Simulation summary

At the HSE06 (partly with r2SCAN force constants) + T-matrix and Boltzmann transport level, substitutional indium on the silicon site (In_Si) in 3C-carborundum (space group F-43m) (charge -1, defect conc. 1E20 cm-3, w/o free-carrier scattering) (remark: the same calculation in r2SCAN missed its lab check on dopants that give free carriers; the defect's scattering is probably a little low; from a small supercell, whose images affect the defect strongly) shows a mean defect-induced phonon scattering rate at 2 THz of 1.1 ns⁻¹, a mean defect-induced phonon scattering rate at 3 THz of 13 ns⁻¹, a mean defect-induced phonon scattering rate at 4 THz of 280 ns⁻¹, a mean defect-induced phonon scattering rate at 6 THz of 110 ns⁻¹, a mean defect-induced phonon scattering rate at 8 THz of 68 ns⁻¹ and a mean defect-induced phonon scattering rate at 12 THz of 70 ns⁻¹.